Simulation summary

DD-r2SCAN run on monoclinic ZrO2 (P21/c), Re on Zr's site, net spin 1 μB at charge +2 and 2 μB at charge +1 (remark: the host also self-traps holes; from an extrapolated curve; such barriers missed their lab check, and real ones can be far lower) finished: classical hole trapping barrier from configuration-coordinate potential energy curves, defect charge +1 before capture = 0.48 eV
rev-vdW-DF2 run on dissociation of adsorbed SiF₄ into adsorbed SiF₃ and F on Si-precovered Ir(211) (16.4 Si atoms per nm²), surface cell area 1.09 nm² (remark: the layer is metastable) finished: breaking Si-F bond distance at the TS = 1.76 Å, TS imaginary mode frequency with a frozen slab (absolute value) = 26 cm-1, q_ads(TS), net Bader charge = -0.43 e, ZPE correction to the forward barrier = -0.04 eV